When CaPtSi3 (I4mm) is calculated with DFT-PBE, the average volume per atom is 17.9 Å³ per atom.
We ran r2SCAN+U on Cs3YFe2O6 (P-3m1) and found that its average volume per atom is 21.7 Å³ per atom.
We ran DFT (r2SCAN) on Na2ZnO2 (Pbcn) and found that its average volume per atom is 12.9 Å³ per atom.
When lithium trifluoroberyllate (LiBeF3) (R-3c) is calculated with r2SCAN0, the average volume per atom is 9.1 Å³ per atom.
When TmAu3In2 (P-3m1) is calculated with DFT-PBE, the average volume per atom is 21.1 Å³ per atom.
When barium cobalt orthosilicate (BaCoSiO4) (Cc) is calculated with DFT-PBEsol, the average volume per atom is 14.7 Å³ per atom.
We ran DFT (r2SCAN) on K2SrBe2F8 (R-3m) and found that its average volume per atom is 13.1 Å³ per atom.
We ran DFT (r2SCAN) on Fe7B3 (P63mc) and found that its average volume per atom is 9.6 Å³ per atom.